r2SCAN predicts that hexagonal SnSi2 (P6/mmm) has a formation energy of 0.59 eV atom⁻¹.
PBEsol predicts that monoclinic NiVAsO6 (Cc) has a formation energy of -1.53 eV atom⁻¹.
PBE+D3(BJ) gives Al2TeSe (R3m) a formation energy of -0.44 eV atom⁻¹.
MACE-MPA-0 (machine-learned potential) predicts that Mg2CdZnTe4 (R3m) has a formation energy of -0.69 eV atom⁻¹.
PBE gives trigonal ordered ZrS0.5Se1.5 (P-3m1) (remark: doubtful: it includes the strain energy of another functional's geometry) a formation energy of -1.23 eV atom⁻¹.
r2SCAN gives Ba2BiNbO6 (I4/m) a formation energy of -2.75 eV atom⁻¹.
PBE predicts that In4Ga2As3Sb3 (Amm2) has a formation energy of 0.00 eV atom⁻¹.
PBE+D3(BJ) gives trigonal SnCSi2Te8 (P3m1) a formation energy of 0.73 eV atom⁻¹.
LAK gives orthorhombic RuNbO4 (Cmmm) (remark: doubtful: it includes the strain energy of another functional's geometry) a formation energy of -2.11 eV atom⁻¹.
MACE-MPA-0 (machine-learned potential) gives trigonal CoNi3Cu2Sn6 (P-3m1) a formation energy of -0.14 eV atom⁻¹.
PBEsol predicts that In2GaSb3 (P3m1) has a formation energy of -0.07 eV atom⁻¹.
LDA predicts that Mo2VReS8 (Pmm2) has a formation energy of -1.05 eV atom⁻¹.